Calculated properties

[hybrid DFT (HSE06)] Na3NdAc2Se6 (#12) (remark: 4f levels left out): calculated direct band gap = 2.99 eV, calculated Eg (with SOC) = 2.75 eV, calculated minimum direct band gap with spin-orbit coupling = 2.91 eV
[r²SCAN shifted to the HSE06 gap with spin–orbit coupling] K8Sb2Po (#71): calculated absorption onset relative to the band gap = 0.17 eV, direct absorption onset at α = 10 μm⁻¹ = 2.07 eV, optical absorption coefficient for vertical transitions at a wavelength of 589 nm = 10 per μm, maximum theoretical PV efficiency for a 0.5-micrometer-thick absorber (direct absorption only) = 25.7 %
[DFT (r2SCAN)] Mg6AgSn5 (#65): unscreened Drude plasma energy = 6.20 eV, smallest principal Drude plasma energy ħω_p = 6.09 eV, lowest bulk plasmon energy = 12.67 eV, plasmonic figure of merit −ε′/ε″ at 633 nm = 1.5, solar absorptance αs (opaque) = 18 %, luminous transmittance of a 10 nm thick film = 22 %
[DFT (r2SCAN)] Ca4RhP (#123): ⟨V_Bader⟩(Ca) = 16.5 Å3, ⟨V_Bader⟩(Rh) = 53.2 Å3, ⟨V_Bader⟩(P) = 44.5 Å3
[DFT (r2SCAN)] La2Pt6SnB (#166): wavelength at the reflectance minimum = 720 nm, reflectivity at the bottom of the spectral dip = 53 %
[DFT (r2SCAN)] Zr6SiAs2 (#189): second-order elastic constant C11 = 234 GPa, second-order elastic constant C12 = 97.8 GPa, second-order elastic constant C13 = 80.2 GPa, second-order elastic constant C33 = 219 GPa, second-order elastic constant C44 = 83.6 GPa
[DFT (r2SCAN)] RuRhGaGe (#216): formation energy from the elements = -0.4 eV atom⁻¹
[DFT (r2SCAN)] Mg2In3Sn4 (#12): bulk modulus B0 = 32 GPa
[DFT (r2SCAN)] HfCu9In2 (R-3m): real part ε1 of the complex permittivity for 633 nm light = -13, imaginary part of the dielectric function at 633 nm = 18
[DFT (r2SCAN)] Sr3MgPt3 (#63): real part ε1 of the complex permittivity for 633 nm light = -3.4, imaginary part of the dielectric function at 633 nm = 10
[DFT (r2SCAN)] Y2Ni2Al (Immm): ⟨q_Bader⟩(Y) = 1.51 e, ⟨q_Bader⟩(Ni) = -1.64 e, ⟨q_Bader⟩(Al) = 0.25 e
[r²SCAN+U shifted to the HSE06 gap] tetragonal La2CoO4 (I4/mmm): ordinary index no at 589 nm (E ⊥ c) = 2.23, index of refraction for c-polarized light (589 nm) = 2.28
[DFT (r2SCAN)] Ba3Ir(CN)3 (#176): per-atom electron population of the occupied N(2p) states = 4.0, occupied N 2p band center relative to the valence band maximum = -5.23 eV
[DFT (r2SCAN)] Nb3Mo3B4 (#38): B–B nearest-neighbor distance = 1.86 angstrom, closest Mo–B contact distance = 2.39 angstrom, closest Nb–B contact distance = 2.42 angstrom
[DFT (r2SCAN)] Au2AsP2 (C2/m): Au-5d N(EF) per eV per Au atom = 0.007, As-4s N(EF) per eV per As atom = 0.00, As-4p N(EF) per eV per As atom = 0.001, P-3p N(EF) per eV per P atom = 0.009
[DFT (r2SCAN)] HfTiMnRu (F-43m): ⟨q_Bader⟩(Hf) = 1.33 e, ⟨q_Bader⟩(Ti) = 1.31 e, ⟨q_Bader⟩(Mn) = -0.72 e, ⟨q_Bader⟩(Ru) = -1.91 e
[r²SCAN+rVV10] ScSeBr (Pmmn): bulk/shear modulus ratio = 1.38, longitudinal sound velocity = 3.65 km/s, shear-wave speed cs = 2.21 km/s, average speed of sound = 2.45 km/s, ΘD = 244 K, minimum phonon thermal conductivity = 0.50 W/mK
[DFT (r2SCAN)] Zr2PtAl2 (#127): absorptive part of the interband relative permittivity at 0.5 eV = 20, absorptive part of the interband relative permittivity at 0.75 eV = 20, absorptive part of the interband relative permittivity at 1 eV = 23, absorptive part of the interband relative permittivity at 1.25 eV = 27, absorptive part of the interband relative permittivity at 1.5 eV = 29, absorptive part of the interband relative permittivity at 2 eV = 23
[DFT (r2SCAN)] Ti4Co7Ge6 (#229): μ_Ti = 0.04 μ_B
[DFT (r2SCAN)] Zr3Ni3PdAs4 (Pm): second-order elastic constant C11 = 202 GPa, second-order elastic constant C12 = 97.9 GPa, second-order elastic constant C13 = 95.9 GPa, second-order elastic constant C22 = 219 GPa, second-order elastic constant C23 = 106 GPa, second-order elastic constant C33 = 241 GPa
[r²SCAN+U] CuCoIrO6 (#2): net magnetic moment μ = 0.0 μB/atom
[DFT (r2SCAN)] K2MgZrMo4O16 (#12): per-atom electron population of the occupied K(3p) states = 6.0, occupied K 3p band center relative to the valence band maximum = -10.94 eV, per-atom electron population of the occupied Zr(4d) states = 1.7, occupied Zr 4d band center relative to the valence band maximum = -3.37 eV, per-atom electron population of the occupied Mo(4d) states = 3.4, occupied Mo 4d band center relative to the valence band maximum = -3.58 eV
[DFT (r2SCAN)] Ni12IrZn3 (#123): slope of ln(magnetic moment) vs. ln(volume) = 1.16, modulus of hydrostatic compression = 204 GPa
[DFT (r2SCAN)] WFe4Zn (#216): reflectivity at 450 nm = 58 %, reflectivity at 550 nm = 57 %, reflectivity at 633 nm = 53 %, reflectivity at 650 nm = 53 %